DFT results

## gaseous W(O)Me2, name: dimethyloxotungsten
ωB97X-D3(BJ) results
remark: a ground state's spin is unsure
W–O interatomic distance: 1.688 Å
W–C distance (center to ligand): 2.135 Å
C–W–C interatomic angle: 119 deg
bond angle ∠(C–W–O): 120 deg

## bare W(110) slab, reaction [C5H4N]* + MoF6 → F* + [C5H4N]MoF5* at a full inhibitor layer of pyridine (bound by pyridine → C5H4N* + ½ H2; 4.7 per nm²), 1.48 nm² supercell, gas pressure 10 Pa
transition-state theory on optB88-vdW//r2SCAN+rVV10 results
remark: not checked against measurements; each molecule is taken to wait as the bound ion; no saddle was found; the adsorbed precursor is ionized, so this holds only at about one per cell; the product can fall back, so it assumes a further step that takes 1 s; the products lie above the transition state; with estimated vibrations
log₁₀ of the net reaction rate per surface site (s⁻¹) at 250 °C, side reactions ignored: -10.5
log₁₀ of the net reaction rate per surface site (s⁻¹) at 400 °C, side reactions ignored: -8.4
log₁₀ of the net reaction rate per surface site (s⁻¹) at 550 °C, side reactions ignored: -7.3

## OH-terminated amorphous SiO2 (4.1 OH nm⁻²), reaction acetone → C3H6O* (in which the surface's O-Si bond parts), in-plane cell area 1.45 nm²
optB88-vdW//r2SCAN+rVV10 results
remark: r2SCAN+rVV10 missed its lab check on barriers; one patch of a glass that a learned potential made; the slab has a lower form
activation barrier relative to the adsorbed state: 2.06 eV
ETS relative to the separated reactants: 0.77 eV

## reaction Ir(acac)3(g) + 9/2 CH3CH(CH3)OH(g) → Ir(s) + 9/2 CH3C(CH3)O(g) + 6 CH3CHO(g) + 3/2 C2H4(g), acac: acetylacetonate
rev-vdW-DF2 results
remark: this method missed its lab check, putting depositions too far uphill
ΔEel for the reaction: 4.85 eV
reaction Gibbs energy at 200 °C with all gaseous species at partial pressures of 1 bar: -1.90 eV
reaction Gibbs energy at 300 °C with all gaseous species at partial pressures of 1 bar: -3.13 eV
reaction Gibbs energy at 400 °C with all gaseous species at partial pressures of 1 bar: -4.35 eV

## gaseous Ta(SH)4, name: tetrakis(sulfanyl)tantalum
r2SCAN-D4//ωB97X-D3(BJ) results
remark: not checked against measurements; a ground state's spin is unsure
adiabatic EA: 1.30 eV
anion vertical electron detachment energy (VEDE): 1.64 eV

## bare Ru(0001) slab, reaction [C2H3O2]* + Ru(PhEt)(Et-chd) → [C2H3O2]Ru(PhEt)* + Et-chd (Ru(PhEt)(Et-chd) = (1-ethyl-1,4-cyclohexadiene)(ethylbenzene)ruthenium) at a full inhibitor layer of acetic acid (bound by AcOH → C2H3O2* + ½ H2; 7.6 per nm²), less one molecule per cell,, in-plane cell area 1.57 nm²
rev-vdW-DF2//r2SCAN+rVV10 results
remark: not checked against measurements; from a constrained structure, not a true saddle
ETS relative to the separated reactants: 2.22 eV
activation barrier relative to the adsorbed state: 2.74 eV

## aqueous [Co(C2H3N3)(H2O)5]²⁺, octahedral, quartet, ligand bound by 1 ring N, protonated at ring N; ligand, in any protonation state: 1,2,4-triazole
B3LYP-D4/C-PCM with 12 explicit outer waters results
mean cobalt–ring nitrogen bond length: 2.108 Å
mean Co–O(water) bond distance: 2.158 Å
nHB donated to outer-shell waters: 11
count of accepted hydrogen bonds from outer-sphere water: 5

## aqueous cleavage of the Si-N bond of Si(NHSiH3)2F-NHSiH3 (a cluster model of silicon nitride) by H2O2 (keeping its O-O bond), 1 M etchant, 3 more waters treated explicitly, associative channel
r2SCAN-D4/SMD//B3LYP-D4 results
remark: this method missed its lab check
ΔG of the reactant complex vs. separated reactants (25 °C): 25.9 kJ mol⁻¹
free-energy difference at 25 °C (first intermediate, an adduct, minus separated reactants): 51.7 kJ mol⁻¹
relative Gibbs energy of the adduct INT2 (25 °C, separated reactants as zero): 21.1 kJ mol⁻¹
Gibbs free energy of the third intermediate (adduct) relative to the separated reactants at 25 °C: 19.9 kJ mol⁻¹
free energy at 25 °C of the third activated complex (cleavage of the Si-N bond) with the separated reactants taken as zero: 34.8 kJ mol⁻¹
free energy of the product complex with respect to the isolated reactants at 25 °C: -9.6 kJ mol⁻¹